Task: estimate the r2SCAN+SOC result for S$_{3}$Sc$_{2}$ in R$\bar{3}$, rhombohedral.
Answer: valence-band spin-orbit splitting Δ$_{SO}$ 0.095 eV, spin-orbit-induced spin splitting in the valence band 0.00 meV, linear spin-splitting coefficient for holes 0.00 eV Å, conduction-band spin splitting 0.00 meV and k-linear conduction-band spin-splitting coefficient 0.00 eV Å

Task: estimate the r2SCAN+SOC result for As$_{2}$CdSr$_{2}$ in Cmc2$_{1}$, orthorhombic.
Answer: valence-band spin-orbit splitting Δ$_{SO}$ 0.22 eV, spin-orbit-induced spin splitting in the valence band 0.00 meV, linear spin-splitting coefficient for holes 0.11 eV Å, conduction-band spin splitting 0.00 meV and k-linear conduction-band spin-splitting coefficient 0.06 eV Å

Q: What does r2SCAN+SOC give for CdMgSe$_{2}$ in Pc, monoclinic?
A: The valence-band spin-orbit splitting Δ$_{SO}$ is 0.30 eV, the spin-orbit-induced spin splitting in the valence band is 27 meV, the linear spin-splitting coefficient for holes is 0.44 eV Å, the conduction-band spin splitting is 0.00 meV and the k-linear conduction-band spin-splitting coefficient is 0.11 eV Å.

Task: estimate the r2SCAN+SOC result for Ag4IBrCl2 in I-4.
Answer: valence-band spin-orbit splitting Δ$_{SO}$ 0.15 eV, spin-orbit-induced spin splitting in the valence band 0.00 meV, linear spin-splitting coefficient for holes 0.09 eV Å and conduction-band spin splitting 0.00 meV

Q: What does r2SCAN+SOC give for Ag3NbTe4 in P-43m?
A: The valence-band spin-orbit splitting Δ$_{SO}$ is 0.30 eV, the spin-orbit-induced spin splitting in the valence band is 4 meV and the conduction-band spin splitting is 0.00 meV.

Q: What does r2SCAN+SOC give for CuIn$_{5}$Te$_{8}$ in C2, monoclinic?
A: The valence-band spin-orbit splitting Δ$_{SO}$ is 0.46 eV, the spin-orbit-induced spin splitting in the valence band is 0.00 meV, the linear spin-splitting coefficient for holes is 0.28 eV Å, the conduction-band spin splitting is 7 meV and the k-linear conduction-band spin-splitting coefficient is 0.46 eV Å.

Task: estimate the r2SCAN+SOC result for Cs2RbNbTe4 in I-42m.
Answer: valence-band spin-orbit splitting Δ$_{SO}$ 0.39 eV, spin-orbit-induced spin splitting in the valence band 0.00 meV, linear spin-splitting coefficient for holes 0.10 eV Å, conduction-band spin splitting 0.00 meV and k-linear conduction-band spin-splitting coefficient 0.06 eV Å

Q: What does r2SCAN+SOC give for CuSc$_{5}$Te$_{8}$ in F$\bar{4}$3m, cubic?
A: The valence-band spin-orbit splitting Δ$_{SO}$ is 0.53 eV, the spin-orbit-induced spin splitting in the valence band is 0.00 meV and the conduction-band spin splitting is 0.00 meV.

Task: estimate the r2SCAN+SOC result for AlHfIrRu in F$\bar{4}$3m, cubic.
Answer: valence-band spin-orbit splitting Δ$_{SO}$ 0.31 eV, spin-orbit-induced spin splitting in the valence band 32 meV, conduction-band spin splitting 0.00 meV and k-linear conduction-band spin-splitting coefficient 0.33 eV Å

Q: What does r2SCAN+SOC give for HfO$_{6}$RaSnSr in F$\bar{4}$3m, cubic?
A: The valence-band spin-orbit splitting Δ$_{SO}$ is 0.018 eV, the spin-orbit-induced spin splitting in the valence band is 0.00 meV and the conduction-band spin splitting is 0.00 meV.

Q: What does r2SCAN+SOC give for AsGa$_{4}$P$_{3}$ in P$\bar{4}$3m, cubic?
A: The valence-band spin-orbit splitting Δ$_{SO}$ is 0.15 eV, the spin-orbit-induced spin splitting in the valence band is 0.00 meV and the conduction-band spin splitting is 0.00 meV.

Task: estimate the r2SCAN+SOC result for Mg$_{4}$N$_{12}$P$_{6}$Se in I$\bar{4}$3m, cubic.
Answer: valence-band spin-orbit splitting Δ$_{SO}$ 0.074 eV, spin-orbit-induced spin splitting in the valence band 0.00 meV and conduction-band spin splitting 0.00 meV

Q: What does r2SCAN+SOC give for Ac$_{2}$O$_{7}$Zr$_{2}$ in Fd$\bar{3}$m, cubic?
A: The valence-band spin-orbit splitting Δ$_{SO}$ is 0.081 eV, the spin-orbit-induced spin splitting in the valence band is 0.00 meV, the linear spin-splitting coefficient for holes is 0.00 eV Å, the conduction-band spin splitting is 0.00 meV and the k-linear conduction-band spin-splitting coefficient is 0.00 eV Å.

Q: What does r2SCAN+SOC give for CdSe$_{2}$Zn in P3m1, trigonal?
A: The valence-band spin-orbit splitting Δ$_{SO}$ is 0.35 eV, the spin-orbit-induced spin splitting in the valence band is 0.00 meV and the conduction-band spin splitting is 0.00 meV.

Q: What does r2SCAN+SOC give for Cu$_{2}$GaInSe$_{4}$ in I$\bar{4}$, tetragonal?
A: The valence-band spin-orbit splitting Δ$_{SO}$ is 0.13 eV, the spin-orbit-induced spin splitting in the valence band is 1 meV, the linear spin-splitting coefficient for holes is 0.07 eV Å, the conduction-band spin splitting is 0.00 meV and the k-linear conduction-band spin-splitting coefficient is 0.15 eV Å.

Task: estimate the r2SCAN+SOC result for BaBr$_{4}$H$_{2}$ in Fdd2, orthorhombic.
Answer: valence-band spin-orbit splitting Δ$_{SO}$ 0.19 eV, spin-orbit-induced spin splitting in the valence band 18 meV, linear spin-splitting coefficient for holes 0.11 eV Å and conduction-band spin splitting 0.00 meV

Task: estimate the r2SCAN+SOC result for CaLaAgSe2S in Cmcm.
Answer: valence-band spin-orbit splitting Δ$_{SO}$ 0.16 eV, spin-orbit-induced spin splitting in the valence band 0.00 meV, linear spin-splitting coefficient for holes 0.00 eV Å, conduction-band spin splitting 0.00 meV and k-linear conduction-band spin-splitting coefficient 0.00 eV Å

Task: estimate the r2SCAN+SOC result for BaCeO$_{3}$ in Pm$\bar{3}$m, cubic.
Answer: valence-band spin-orbit splitting Δ$_{SO}$ 0.54 eV, spin-orbit-induced spin splitting in the valence band 0.00 meV, linear spin-splitting coefficient for holes 0.00 eV Å, conduction-band spin splitting 0.00 meV and k-linear conduction-band spin-splitting coefficient 0.00 eV Å

Task: estimate the r2SCAN+SOC result for Al$_{2}$PSb in I$\bar{4}$2d, tetragonal.
Answer: valence-band spin-orbit splitting Δ$_{SO}$ 0.38 eV, spin-orbit-induced spin splitting in the valence band 2 meV, linear spin-splitting coefficient for holes 0.11 eV Å and conduction-band spin splitting 0.00 meV

Q: What does r2SCAN+SOC give for AgCaSb in P6$_{3}$mc, hexagonal?
A: The valence-band spin-orbit splitting Δ$_{SO}$ is 0.54 eV, the spin-orbit-induced spin splitting in the valence band is 21 meV, the conduction-band spin splitting is 0.00 meV and the k-linear conduction-band spin-splitting coefficient is 0.15 eV Å.

Q: What does r2SCAN+SOC give for HfMgS$_{6}$Sc$_{2}$ in R3, rhombohedral?
A: The valence-band spin-orbit splitting Δ$_{SO}$ is 0.12 eV, the spin-orbit-induced spin splitting in the valence band is 0.00 meV, the linear spin-splitting coefficient for holes is 0.06 eV Å, the conduction-band spin splitting is 8 meV and the k-linear conduction-band spin-splitting coefficient is 0.08 eV Å.

Q: What does r2SCAN+SOC give for AlCuSe$_{4}$Sn in I$\bar{4}$, tetragonal?
A: The valence-band spin-orbit splitting Δ$_{SO}$ is 0.17 eV, the spin-orbit-induced spin splitting in the valence band is 0.00 meV, the linear spin-splitting coefficient for holes is 0.13 eV Å, the conduction-band spin splitting is 0.00 meV and the k-linear conduction-band spin-splitting coefficient is 0.18 eV Å.

Task: estimate the r2SCAN+SOC result for As$_{5}$BrCa$_{8}$ in I$\bar{4}$, tetragonal.
Answer: valence-band spin-orbit splitting Δ$_{SO}$ 0.22 eV, spin-orbit-induced spin splitting in the valence band 0.00 meV and conduction-band spin splitting 0.00 meV

Q: What does r2SCAN+SOC give for O$_{6}$RaSnSrZr in F$\bar{4}$3m, cubic?
A: The valence-band spin-orbit splitting Δ$_{SO}$ is 0.018 eV, the spin-orbit-induced spin splitting in the valence band is 0.00 meV and the conduction-band spin splitting is 0.00 meV.

Q: What does r2SCAN+SOC give for HfSSe in P2$_{1}$/m, monoclinic?
A: The valence-band spin-orbit splitting Δ$_{SO}$ is 0.38 eV, the spin-orbit-induced spin splitting in the valence band is 0.00 meV, the linear spin-splitting coefficient for holes is 0.00 eV Å, the conduction-band spin splitting is 0.00 meV and the k-linear conduction-band spin-splitting coefficient is 0.00 eV Å.

Q: What does r2SCAN+SOC give for HfNa$_{2}$S$_{6}$Y$_{2}$ in C2/m, monoclinic?
A: The valence-band spin-orbit splitting Δ$_{SO}$ is 0.13 eV, the spin-orbit-induced spin splitting in the valence band is 0.00 meV, the linear spin-splitting coefficient for holes is 0.00 eV Å, the conduction-band spin splitting is 0.00 meV and the k-linear conduction-band spin-splitting coefficient is 0.00 eV Å.

Q: What does r2SCAN+SOC give for Li2PdP4O12 in P-1?
A: The valence-band spin-orbit splitting Δ$_{SO}$ is 0.35 eV, the spin-orbit-induced spin splitting in the valence band is 0.00 meV, the linear spin-splitting coefficient for holes is 0.00 eV Å, the conduction-band spin splitting is 0.00 meV and the k-linear conduction-band spin-splitting coefficient is 0.00 eV Å.

Q: What does r2SCAN+SOC give for Al$_{2}$SnTe in I$\bar{4}$2d, tetragonal?
A: The valence-band spin-orbit splitting Δ$_{SO}$ is 0.57 eV, the spin-orbit-induced spin splitting in the valence band is 6 meV and the conduction-band spin splitting is 0.00 meV.

Q: What does r2SCAN+SOC give for LiN$_{2}$Ta in C2/c, monoclinic?
A: The valence-band spin-orbit splitting Δ$_{SO}$ is 0.16 eV, the spin-orbit-induced spin splitting in the valence band is 0.00 meV, the linear spin-splitting coefficient for holes is 0.00 eV Å, the conduction-band spin splitting is 0.00 meV and the k-linear conduction-band spin-splitting coefficient is 0.00 eV Å.

Q: What does r2SCAN+SOC give for FeMnSiTa in F$\bar{4}$3m, cubic?
A: The valence-band spin-orbit splitting Δ$_{SO}$ is 0.053 eV, the spin-orbit-induced spin splitting in the valence band is 0.00 meV, the conduction-band spin splitting is 0.00 meV and the k-linear conduction-band spin-splitting coefficient is 0.06 eV Å.

Q: What does r2SCAN+SOC give for Ac2AsH2Cl in P-3m1?
A: The valence-band spin-orbit splitting Δ$_{SO}$ is 0.22 eV, the spin-orbit-induced spin splitting in the valence band is 0.00 meV, the linear spin-splitting coefficient for holes is 0.00 eV Å, the conduction-band spin splitting is 0.00 meV and the k-linear conduction-band spin-splitting coefficient is 0.00 eV Å.

Task: estimate the r2SCAN+SOC result for Ca$_{6}$ClNSn$_{2}$ in Fm$\bar{3}$m, cubic.
Answer: valence-band spin-orbit splitting Δ$_{SO}$ 0.37 eV, spin-orbit-induced spin splitting in the valence band 0.00 meV, linear spin-splitting coefficient for holes 0.00 eV Å, conduction-band spin splitting 0.00 meV and k-linear conduction-band spin-splitting coefficient 0.00 eV Å